Relaxed structures from a DFT study of a free-standing (001) film of 10 cation layers cut from α-PbO2-type (Pbcn) SnO2; indexed on a 4.7 × 5.7 × 5.2 Å cell, bare

They can include metastable forms, forms that only their symmetry keeps from distorting, and reference structures, such as a clean host or a free molecule. Many lattices were held, and may come from another functional. Learned potentials proposed many of the starting structures, and made any amorphous part.

A film (40 O and 20 Sn atoms), relaxed in r2SCAN+rVV10:
60
Lattice="4.7244 0 0 0 5.7302 0 0 0 39.4" pbc="T T F"
O 3.822 1.419 6.988
O 3.248 4.284 6.988
Sn 2.538 0.163 7.877
Sn 4.531 3.028 7.877
O 1.426 1.851 8.604
O 0.92 4.716 8.604
O 3.324 0.386 9.73
O 3.746 3.251 9.73
Sn 2.326 2.006 10.504
Sn 0.02 4.871 10.504
O 0.988 0.732 11.37
O 1.358 3.597 11.37
O 3.389 2.225 12.281
O 3.682 5.09 12.281
Sn 4.697 0.959 13.162
Sn 2.374 3.824 13.162
O 1.1 5.141 14.05
O 1.247 2.276 14.05
O 3.625 0.613 14.885
O 3.447 3.478 14.884
Sn 2.348 1.92 15.771
Sn 0 4.785 15.771
O 1.082 0.615 16.672
O 1.266 3.48 16.672
O 3.441 2.253 17.493
O 3.632 5.118 17.493
Sn 4.715 0.952 18.392
Sn 2.358 3.817 18.392
O 1.265 2.256 19.29
O 1.084 5.121 19.289
O 3.627 0.611 20.113
O 3.446 3.476 20.112
Sn 2.353 1.915 21.01
Sn 4.721 4.78 21.01
O 1.079 0.613 21.909
O 1.27 3.479 21.909
O 3.444 2.252 22.73
O 3.629 5.117 22.729
Sn 4.711 0.947 23.63
Sn 2.362 3.813 23.63
O 1.263 2.255 24.517
O 1.085 5.12 24.517
O 3.61 0.591 25.351
O 3.463 3.456 25.351
Sn 2.336 1.908 26.239
Sn 0.013 4.774 26.239
O 1.028 0.642 27.12
O 1.321 3.507 27.12
O 3.352 2.136 28.03
O 3.722 5.001 28.03
Sn 4.69 0.862 28.897
Sn 2.384 3.728 28.897
O 0.963 2.482 29.67
O 1.386 5.347 29.67
O 3.79 1.017 30.797
O 3.284 3.882 30.797
Sn 0.178 2.706 31.523
Sn 2.171 5.571 31.523
O 1.463 1.45 32.412
O 0.887 4.315 32.412

A film (40 O and 20 Sn atoms), relaxed in r2SCAN+rVV10:
60
Lattice="4.7244 0 0 0 5.7302 0 0 0 39.4" pbc="T T F"
O 3.785 2.56 7.009
O 3.304 5.426 7.009
Sn 4.523 0.987 7.932
Sn 2.566 3.852 7.932
O 1.392 2.199 8.675
O 0.973 5.064 8.675
O 3.643 0.656 9.731
O 3.446 3.521 9.731
Sn 2.33 1.955 10.537
Sn 0.034 4.821 10.537
O 1.104 0.628 11.439
O 1.26 3.493 11.439
O 3.435 2.262 12.268
O 3.654 5.127 12.268
Sn 4.714 0.966 13.161
Sn 2.375 3.831 13.161
O 1.269 2.27 14.053
O 1.095 5.135 14.053
O 3.635 0.619 14.88
O 3.454 3.484 14.88
Sn 2.36 1.923 15.772
Sn 0.005 4.788 15.772
O 1.091 0.619 16.67
O 1.274 3.484 16.67
O 3.452 2.262 17.489
O 3.637 5.127 17.489
Sn 0 0.959 18.386
Sn 2.365 3.824 18.386
O 1.273 2.263 19.282
O 1.092 5.128 19.282
O 3.635 0.616 20.103
O 3.455 3.481 20.103
Sn 2.361 1.92 20.999
Sn 0.004 4.785 20.999
O 1.088 0.619 21.896
O 1.278 3.484 21.896
O 3.454 2.259 22.715
O 3.637 5.124 22.716
Sn 4.72 0.955 23.615
Sn 2.371 3.82 23.615
O 1.272 2.262 24.5
O 1.094 5.127 24.5
O 3.618 0.596 25.333
O 3.474 3.462 25.333
Sn 2.345 1.914 26.22
Sn 0.022 4.779 26.22
O 1.036 0.649 27.099
O 1.331 3.514 27.1
O 3.361 2.143 28.01
O 3.731 5.008 28.01
Sn 4.699 0.87 28.876
Sn 2.393 3.735 28.876
O 0.972 2.489 29.649
O 1.396 5.354 29.649
O 3.8 1.025 30.775
O 3.293 3.89 30.775
Sn 0.188 2.713 31.502
Sn 2.18 5.578 31.501
O 1.472 1.458 32.391
O 0.896 4.323 32.391

A film (40 O and 20 Sn atoms), relaxed in r2SCAN+rVV10:
60
Lattice="4.7244 0 0 0 5.7302 0 0 0 39.4" pbc="T T F"
O 3.786 2.552 7.009
O 3.303 5.417 7.009
Sn 4.524 0.978 7.933
Sn 2.566 3.844 7.933
O 1.392 2.191 8.675
O 0.973 5.056 8.675
O 3.643 0.649 9.732
O 3.446 3.514 9.732
Sn 2.331 1.948 10.538
Sn 0.034 4.813 10.538
O 1.104 0.621 11.441
O 1.26 3.486 11.441
O 3.435 2.255 12.27
O 3.654 5.12 12.27
Sn 4.714 0.959 13.164
Sn 2.374 3.824 13.164
O 1.269 2.263 14.056
O 1.095 5.128 14.056
O 3.635 0.613 14.884
O 3.453 3.479 14.884
Sn 2.36 1.918 15.776
Sn 0.004 4.783 15.776
O 1.09 0.613 16.675
O 1.273 3.478 16.675
O 3.451 2.255 17.495
O 3.637 5.12 17.495
Sn 4.723 0.952 18.393
Sn 2.364 3.817 18.393
O 1.272 2.256 19.29
O 1.091 5.121 19.29
O 3.634 0.609 20.11
O 3.453 3.474 20.11
Sn 2.361 1.913 21.007
Sn 0.002 4.778 21.007
O 1.088 0.61 21.905
O 1.274 3.475 21.905
O 3.452 2.252 22.725
O 3.635 5.117 22.725
Sn 4.721 0.947 23.624
Sn 2.366 3.812 23.624
O 1.272 2.251 24.516
O 1.09 5.116 24.516
O 3.63 0.602 25.344
O 3.456 3.467 25.344
Sn 2.351 1.906 26.236
Sn 0.011 4.771 26.236
O 1.071 0.61 27.13
O 1.29 3.475 27.13
O 3.465 2.244 27.959
O 3.621 5.109 27.959
Sn 4.691 0.916 28.862
Sn 2.394 3.781 28.862
O 1.279 2.216 29.668
O 1.082 5.081 29.668
O 3.752 0.673 30.725
O 3.333 3.539 30.725
Sn 2.159 1.886 31.467
Sn 0.202 4.751 31.467
O 1.422 0.312 32.391
O 0.939 3.177 32.391

A film (40 O and 20 Sn atoms), relaxed in r2SCAN+rVV10:
60
Lattice="4.7244 0 0 0 5.7302 0 0 0 39.4" pbc="T T F"
O 3.759 2.545 7.02
O 3.283 5.41 7.02
Sn 4.5 0.973 7.944
Sn 2.542 3.839 7.944
O 1.367 2.185 8.686
O 0.95 5.05 8.686
O 3.619 0.64 9.742
O 3.424 3.506 9.742
Sn 2.308 1.94 10.547
Sn 0.012 4.805 10.548
O 1.082 0.613 11.449
O 1.239 3.478 11.449
O 3.414 2.247 12.278
O 3.632 5.113 12.278
Sn 4.693 0.952 13.171
Sn 2.354 3.817 13.171
O 1.248 2.256 14.063
O 1.075 5.121 14.062
O 3.615 0.606 14.89
O 3.434 3.471 14.89
Sn 2.341 1.91 15.781
Sn 4.709 4.775 15.781
O 1.072 0.606 16.678
O 1.254 3.471 16.679
O 3.433 2.25 17.497
O 3.619 5.115 17.497
Sn 4.706 0.947 18.394
Sn 2.347 3.812 18.394
O 1.255 2.251 19.29
O 1.074 5.116 19.29
O 3.617 0.604 20.11
O 3.436 3.469 20.11
Sn 2.345 1.908 21.005
Sn 4.71 4.773 21.005
O 1.072 0.605 21.902
O 1.258 3.47 21.903
O 3.437 2.249 22.721
O 3.619 5.114 22.721
Sn 4.706 0.945 23.619
Sn 2.35 3.81 23.619
O 1.256 2.249 24.51
O 1.075 5.114 24.51
O 3.614 0.598 25.337
O 3.441 3.463 25.337
Sn 2.335 1.902 26.228
Sn 4.72 4.767 26.228
O 1.056 0.607 27.122
O 1.275 3.472 27.121
O 3.449 2.24 27.951
O 3.606 5.105 27.95
Sn 4.675 0.913 28.852
Sn 2.379 3.779 28.852
O 1.262 2.214 29.658
O 1.068 5.079 29.658
O 3.736 0.668 30.714
O 3.319 3.534 30.714
Sn 2.143 1.88 31.456
Sn 0.186 4.745 31.456
O 1.404 0.308 32.38
O 0.927 3.174 32.38
